First-principles data

When a free-standing HfO2 slab (parent phase: monoclinic P21/c, orientation: (001), cation layers: 6) (under -3% biaxial strain, clean surfaces) is calculated with r²SCAN+rVV10 (remark: not checked against measurements; the k-mesh can miss a band edge), the E_vac − E_CBM(bulk) averaged over both faces is 3.40 eV.

When a free-standing (112) slab of tetragonal (P42/nmc) ZrO2 with 8 cation layers (indices based on a 3.6 × 3.6 × 5.2 Å unit cell, 1×2 in-plane supercell, no adsorbates) is calculated with one-shot HSE06 on r²SCAN+rVV10 orbitals and geometries (remark: not checked against measurements; it may have no barrier to the lower form; only metastable; the k-mesh can miss a band edge), the electron affinity E_ea of the termination with the higher vacuum energy, using the bulk conduction band edge is 1.95 eV and the χ (bulk CBM, lower-E_vac side) is 1.63 eV.

When an unsupported 6-cation-layer (100) slab cleaved from ferroelectric o-Hf0.5Zr0.5O2 (Pca21) (alternating hafnium and zirconium planes, polar along c, oxygen atoms added in peroxide form, 2 for every 26 Å² of each face) is calculated with r²SCAN+rVV10 (remark: not checked against measurements; the k-mesh can miss a band edge), the E_ea relative to the bulk conduction-band edge (positively polarised face) is 4.49 eV and the χ (bulk CBM, P⁻ surface) is 4.63 eV.